DFT results

## Ti2Fe4AlSb (P4/mmm)
r2SCAN results
shear modulus μ: 144 GPa
Young's modulus E: 353 GPa